Task: estimate the DFT (r2SCAN) result for the V-Rh-Pt compound V₂RhPt (space group Cmmm).
Answer: total magnetic moment per atom 0.00 μB per atom

Task: estimate the DFT (r2SCAN) result for the Ba-Mg-Ag-Al compound BaMg₂Ag₄Al (space group R3̄m).
Answer: mean atomic volume 22.9 Å³/atom